* Ge2NbSi2Ti3 (No. 47), under 16 GPa: optB88-vdW DOS near EF (about ±0.2 eV) 0.585 states/eV per atom
* CuPd2AuSn2 (P-3m1): r2SCAN DOS near EF (about ±0.2 eV) 0.251 states/eV per atom
* WMoN2 (P3m1), -3% biaxial strain in the (0001) plane: PBEsol DOS near EF (about ±0.2 eV) 0.634 states/eV per atom, strain energy 30.94 meV/atom, average of the two in-plane principal stresses (tension taken as positive) -14.91 GPa
* AsBaFe2P (No. 107), +3% (110) biaxial strain: PW91 DOS near EF (about ±0.2 eV) 0.600 states/eV per atom
* rutile NbO2: PBE DOS near EF (about ±0.2 eV) 0.494 states/eV per atom
* CoFePtTi (No. 99), +1% strain applied along the [110] axis: PBE DOS near EF (about ±0.2 eV) 0.912 states/eV per atom, average electron speed at the Fermi level 2.129 10⁵ m/s, DOS spin polarization near EF -68.95 %, maximum spin magnetic moment on a single atom 2.244 μ_B, strain energy 0.789 meV/atom, uniaxial tensile stress (negative in compression) 2.082 GPa
* Cd2SeTe (No. 166), +2.4% strain applied along the [0001] axis: revPBE+D3(BJ) DOS near EF (about ±0.2 eV) 0.280 states/eV per atom, average electron speed at the Fermi level 4.985 10⁵ m/s, strain energy 2.568 meV/atom, uniaxial tensile stress (negative in compression) 1.444 GPa
* Fe2MnNi (No. 99): PBE DOS near EF (about ±0.2 eV) 1.262 states/eV per atom, average electron speed at the Fermi level 2.684 10⁵ m/s, DOS spin polarization near EF 14.89 %, maximum spin magnetic moment on a single atom 2.217 μ_B, direction-averaged Drude plasma frequency 5.308 eV, intraband plasma energy for polarisation parallel to the basal plane 5.777 eV
* TiNiAl2 (P3m1): PW91 (remark: doubtful) DOS near EF (about ±0.2 eV) 0.521 states/eV per atom
* PbGe7 (P3m1), -1% uniaxial strain along [0001]: PBE DOS near EF (about ±0.2 eV) 0.134 states/eV per atom, strain energy 0.981 meV/atom, uniaxial tensile stress (negative in compression) -1.066 GPa
* C4Hf3OSc2 (No. 160): PBEsol DOS near EF (about ±0.2 eV) 0.184 states/eV per atom
* ClSbTa (No. 156), under 6 GPa: vdW-DF-cx DOS near EF (about ±0.2 eV) 0.425 states/eV per atom, average electron speed at the Fermi level 5.543 10⁵ m/s